Computed values

orthorhombic BaSrO2 (space group Cmmm) was studied in WC (remark: doubtful: it includes the strain energy of another functional's geometry), where its formation enthalpy equals -2.6 eV per atom. A Ba_Sr center in monoclinic Sr2ZrTiO6 (space group C2/m) (substituted fraction x = 1/6) was studied in r2SCAN+D3(BJ), where its substitution energy E_sub equals 0.2 eV. Within r2SCAN+rVV10, a Nb_As^{×} center in trigonal TiNbCAs (space group P-3m1) (periodic cell with 32 atoms) is found to have a N(E) within ~0.4 eV of E_F of 0.354 states/eV per atom. Within HSE12s, a two-dimensional structure of monoclinic Bi2In2Sb2Te9 (space group C2/m) (number of layers: 1) is found to have a calculated bandgap of 0.7 eV. Within PBEsol, a monoclinic HfTiNi2(010) slab (space group P21/m) (9.9 Å thin film) is found to have a N(E) within ~0.2 eV of E_F of 0.902 states/eV per atom. Within PBEsol, monoclinic Sr3YAu4Al4 (space group Pm) is found to have a formation enthalpy of -0.7 eV per atom. CsTiSe2 (space group C2/c) was studied in PBEsol, where its formation enthalpy equals -1.2 eV per atom. a hexagonal Sc4C2SSe(11-20) slab (space group P-6m2) (3.4 Å thin film) was studied in LDA, where its E_vac − E_VBM equals 4.7 eV. wurtzite BeSe was studied in MS2, where its median optical transition energy equals 7.150 eV. a rhombohedral InCrO2(11-20) slab (space group R-3m) (6.0 Å thin film) was studied in r2SCAN, where its electron affinity χ equals 3.9 eV. A neutral S vacancy (site 2 of 4) in WMo3S4Te4 (space group Cm) (24-atom cell) was studied in r2SCAN0 (remark: doubtful: the run may have ended in a false, metastable or unconverged electronic or spin state), where its calculated gap between the highest occupied and lowest unoccupied levels equals 0.000 eV. Within HSE06, orthorhombic V3Cu (space group Cmmm) (remark: doubtful: it includes the strain energy of another functional's geometry) is found to have a formation enthalpy of 0.0 eV per atom.